one Zn_Ti substitutional defect at 2.2 Å depth under the TiN(100) surface by rev-vdW-DF2 => vertical offset of Zn above the highest atoms of the clean substrate -2.14 angstrom, distance of Zn from the ideal lattice position 0.06 angstrom, Zn–N nearest-neighbour distance 2.13 angstrom, net charge on zinc (Bader partitioning) 1.10 e, maximal displacement magnitude among host atoms 0.08 angstrom
Zn substituted for one Ta atom 0.6 Å beneath the N-terminated (10-11) surface of ε-TaN by rev-vdW-DF2 => vertical offset of Zn above the highest atoms of the clean substrate -0.57 angstrom, distance of Zn from the ideal lattice position 0.29 angstrom, Zn–N nearest-neighbour distance 1.98 angstrom, Zn–Ta nearest-neighbour distance 2.83 angstrom, net charge on zinc (Bader partitioning) 0.75 e, maximal displacement magnitude among host atoms 0.15 angstrom
single Zn-for-Ti substitution 3.1 Å under the mixed Si–Ti termination of TiSi(210), axes b < c < a by rev-vdW-DF2 => vertical offset of Zn above the highest atoms of the clean substrate -2.60 angstrom, distance of Zn from the ideal lattice position 0.56 angstrom, Zn–Si nearest-neighbour distance 2.55 angstrom, Zn–Ti nearest-neighbour distance 2.68 angstrom, net charge on zinc (Bader partitioning) 0.10 e, maximal displacement magnitude among host atoms 0.37 angstrom